Calculated properties

| crystal | space group | theory | volumetric mass density [g/cm^3] | formation energy with respect to competing phases [meV/atom] | cohesive energy Ec [eV atom⁻¹] |
|---|---|---|---|---|---|
| Ca₃Mg₂Cu₂Sb₄ | P-3m1 | r²SCAN | 4.64 | 13 | 3.34 |